Simulation summary

We ran LAK with a full core hole on r2SCAN geometries on an O atom (of a hydroxyl; neighbours Zn at 2.04 Å (which has 5 O), Ga at 2.17 Å (6 O), In at 2.32 Å (6 O); H at 0.986 Å; 0.99 Å from the defect) at interstitial H (charge +1; as a hydroxyl; nearest metals Zn at 2.2 Å, In at 2.6 Å, Ga at 2.7 Å, In at 2.8 Å and Ga at 2.9 Å) in amorphous InGaZnO4 (1 eV broadening, energy scale calibrated to ZnO's measured peak) (remark: not checked against measurements; a learned potential made the glass) and found that its absolute height of the 1st of 2 peaks in the oxygen K-edge absorption spectrum is 1.41 Mb and its O K-edge XAS intensity at the top of peak 2 of 2 (as a cross section) is 1.14 Mb.